Computed values

| crystal | case | method | remark | equilibrium trap charge state with EF at Ev of a-Al2O3 [e] | q(EF = E_CBM), a-Al2O3 [e] |
|---|---|---|---|---|---|
| V_O with added H near the a-Al2O3/a-SiO2 interface | 2.6 angstroms inside the Al2O3 (amorphous) from interface 1 | TASK | one site in one model; shallow levels aren't counted; the passivant doesn't stay bonded at the defect; includes a wider rearrangement of the stack; its depth differs with its charge | 3 | -1 |